| crystal | case | method | remark | Ca segregation energy relative to the film centre, negative when favourable [eV per Ca] |
|---|---|---|---|---|
| a free-standing (0001) film of 7 cation layers cut from wurtzite (P63mc) ZnO | 2×2 cell, with 2 × (OH⁻ added on the positive face and H⁺ added on the negative face), doped with 1 Ca for Zn per 36 Å² cell, dopants in the outermost cation layer at the polarization's positive face | LDA on r2SCAN+rVV10 geometries | the same calculation in r2SCAN+rVV10 missed its lab check | -1.159 |